Calculated properties

DFT (PBEsol) predicts that the (110) surface of PuRu in Pm-3m (11.7 Å film) (remark: doubtful) has an E_vac − EF of 3.2 eV.
HSE06 hybrid DFT gives the CuPdIrTi (110) surface in F-43m, No. 216 (10.7 Å film) an E_vac − EF of 4.5 eV.
r²SCAN+rVV10 gives the (110) surface of SrMgLaIn in F-43m (5.6 Å film) an E_vac − EF of 2.7 eV.
HSE06 hybrid DFT predicts that the orthorhombic CoSe2 (010) surface in Pnnm, No. 58 (8.6 Å film) has an E_vac − EF of 5.4 eV.
TPSS gives the (110) surface of BeOsSi in I4mm (10.5 Å film) an E_vac − EF of 4.5 eV.
DFT (PBEsol) predicts that the InIrHf (10-10) surface in P-62m, No. 189 (8.8 Å film) has an E_vac − EF of 4.3 eV.
HSE06 hybrid DFT predicts that the Sn7In2 (10-10) surface in P-31m, No. 162 (9.8 Å film) has an E_vac − EF of 3.9 eV.
DFT (PBEsol) predicts that a thin film exposing the (100) face of Co2CaSi2 (about 10 Å thick, with Pd for the outermost Co) has an E_vac − EF of 4.1 eV.
DFT (PBEsol) gives a (11-20) film of Pt2Zn4AlSi (about 10 Å thick (on the ordered crystal's own axes), with Pd for the outermost Pt) an E_vac − EF of 4.8 eV.
HSE06 hybrid DFT predicts that the (110) surface of Rh8Ni in I4/mmm (22.5 Å film) has an E_vac − EF of 5.2 eV.
optPBE-vdW predicts that the PtCaBa (100) surface in P4/nmm, No. 129 (9.4 Å film) has an E_vac − EF of 2.8 eV.
r2SCAN meta-GGA predicts that the (100) surface of Ta4Ga2N in Pbam (7.2 Å film) has an E_vac − EF of 4.4 eV.